Simulation summary

Compound; System; Theory; Result
an intermediate of the gas-phase ligand exchange Ru(CH2CHCH2)2(cod) + Al(CH3)3 → Ru(CH2CHCH2)(CH3)(cod) + Al(CH2CHCH2)(CH3)2; "singlet, with both the old and the new bonds; cod: 1,5-cyclooctadiene"; ωB97X-D3(BJ); "relative entropy at 298 K and 1 bar (vs. separated reactants) -185.4 J/(mol K); length of the extra ruthenium-aluminum bond connecting the two reaction partners 2.56 angstrom; Mayer bond order of the additional Ru–Al bond between the two reactants 0.29; q_Hirshfeld (first reactant fragment) 0.14 e"
product complex of the gas-phase ligand exchange NbBr₅ + Al(N(CH₃)₂)3 → Nb(N(CH₃)₂)Br₄ + Al(N(CH₃)₂)2Br; singlet; ωB97X-D3(BJ); "relative entropy at 298 K and 1 bar (vs. separated reactants) -166.9 J/(mol K); length of the extra bromine-aluminum bond connecting the two reaction partners 2.56 angstrom; Mayer bond order of the additional Br–Al bond between the two reactants 0.48; q_Hirshfeld (first reactant fragment) -0.08 e"
product complex of the gas-phase reaction Hf(MeCp)2(CH3)2 + SiH(NH2)3 → HfH(MeCp)2(CH3) + Si(CH3)(NH2)3; "singlet; second reactant: a molecular model of a hydride on nitride; surface modeled: silicon nitride"; ωB97X-D3(BJ); "relative entropy at 298 K and 1 bar (vs. separated reactants) -202.1 J/(mol K); length of the extra hafnium-nitrogen bond connecting the two reaction partners 2.45 angstrom; Mayer bond order of the additional Hf–N bond between the two reactants 0.34; q_Hirshfeld (first reactant fragment) -0.07 e"
the reactant complex of the gas-phase protolysis Al(CH3O)2F + CH3OH → Al(CH3O)3 + HF; singlet; ωB97X-D3(BJ); "relative entropy at 298 K and 1 bar (vs. separated reactants) -156.6 J/(mol K); q_Hirshfeld (first reactant fragment) -0.31 e"